[r2SCAN meta-GGA] PdAu4Zn5 (P4/mmm): colour CIELAB (L*) = 86, colour CIELAB (a*) = 8, colour CIELAB (b*) = 7, colour CIELAB (C*) = 10
[r2SCAN meta-GGA] Rh5Al6 (Immm): colour CIELAB (L*) = 79, colour CIELAB (a*) = 1, colour CIELAB (b*) = 13, colour CIELAB (C*) = 13
[r2SCAN meta-GGA] NbPd12In3 (P4/mmm): colour CIELAB (L*) = 84, colour CIELAB (a*) = 0.00, colour CIELAB (b*) = 6, colour CIELAB (C*) = 6
[r2SCAN meta-GGA] Ca3Zn8Al (R3m): colour CIELAB (L*) = 91, colour CIELAB (a*) = -1, colour CIELAB (b*) = 0.00, colour CIELAB (C*) = 1
[r2SCAN meta-GGA] AuHfN (I4/mmm): colour CIELAB (L*) = 71, colour CIELAB (a*) = 5, colour CIELAB (b*) = 10, colour CIELAB (C*) = 12
[r2SCAN meta-GGA] Tb2CoGa8 (P4/mmm): colour CIELAB (L*) = 83, colour CIELAB (a*) = 1, colour CIELAB (b*) = 2, colour CIELAB (C*) = 2
[r2SCAN meta-GGA] HfTaFe (I4mm): colour CIELAB (L*) = 80, colour CIELAB (a*) = 2, colour CIELAB (b*) = 2, colour CIELAB (C*) = 3
[r²SCAN+rVV10] BaSc2Bi2S (P4/mmm): colour CIELAB (L*) = 72, colour CIELAB (a*) = -4, colour CIELAB (b*) = -3, colour CIELAB (C*) = 5
[r2SCAN meta-GGA] MgHfZn3 (Cmcm): colour CIELAB (L*) = 81, colour CIELAB (a*) = 2, colour CIELAB (b*) = -2, colour CIELAB (C*) = 3
[r2SCAN meta-GGA] SrRh2Ga9 (P6/mmm): colour CIELAB (L*) = 83, colour CIELAB (a*) = 2, colour CIELAB (b*) = -1, colour CIELAB (C*) = 2
[r2SCAN meta-GGA] CuAl (I41/amd): colour CIELAB (L*) = 89, colour CIELAB (a*) = 1, colour CIELAB (b*) = 7, colour CIELAB (C*) = 7
[r2SCAN meta-GGA] Y6Ni2Ir (Immm): colour CIELAB (L*) = 79, colour CIELAB (a*) = 0.00, colour CIELAB (b*) = 3, colour CIELAB (C*) = 3
[r2SCAN meta-GGA] TiV2 (I4/mmm): colour CIELAB (L*) = 77, colour CIELAB (a*) = -2, colour CIELAB (b*) = 3, colour CIELAB (C*) = 4
[r2SCAN meta-GGA] Mg8Ir2Bi3 (Cmmm): colour CIELAB (L*) = 79, colour CIELAB (a*) = 1, colour CIELAB (b*) = 8, colour CIELAB (C*) = 8
[r2SCAN meta-GGA] Mg4Pt2Ag3 (C2/m): colour CIELAB (L*) = 87, colour CIELAB (a*) = 4, colour CIELAB (b*) = 14, colour CIELAB (C*) = 15
[r2SCAN meta-GGA] Ti2AgN (Cmcm): colour CIELAB (L*) = 78, colour CIELAB (a*) = -1, colour CIELAB (b*) = 3, colour CIELAB (C*) = 3
[r2SCAN meta-GGA] Ca2Pt2In3Ge (Cm): colour CIELAB (L*) = 76, colour CIELAB (a*) = 3, colour CIELAB (b*) = 0.00, colour CIELAB (C*) = 3
[r²SCAN+rVV10] Sn6As2Te3S (C2/m): colour CIELAB (L*) = 88, colour CIELAB (a*) = 0.00, colour CIELAB (b*) = 2, colour CIELAB (C*) = 2
[r2SCAN meta-GGA] Mg2Ag3Zn3 (Pmmm): colour CIELAB (L*) = 91, colour CIELAB (a*) = -1, colour CIELAB (b*) = 4, colour CIELAB (C*) = 4
[r2SCAN meta-GGA] TiNb2Au (P4/mmm): colour CIELAB (L*) = 83, colour CIELAB (a*) = 1, colour CIELAB (b*) = 4, colour CIELAB (C*) = 4
[r2SCAN meta-GGA] Y3Pd2Au (P21/m): colour CIELAB (L*) = 76, colour CIELAB (a*) = 0.00, colour CIELAB (b*) = 8, colour CIELAB (C*) = 8
[r2SCAN meta-GGA] Sc8CO3S3 (R-3m): colour CIELAB (L*) = 73, colour CIELAB (a*) = 2, colour CIELAB (b*) = 19, colour CIELAB (C*) = 19
[r2SCAN meta-GGA] Mg6AuGa5 (Cmmm): colour CIELAB (L*) = 94, colour CIELAB (a*) = -2, colour CIELAB (b*) = 21, colour CIELAB (C*) = 21
[r2SCAN meta-GGA] CaMg2Al (Cmcm): colour CIELAB (L*) = 88, colour CIELAB (a*) = -2, colour CIELAB (b*) = 1, colour CIELAB (C*) = 2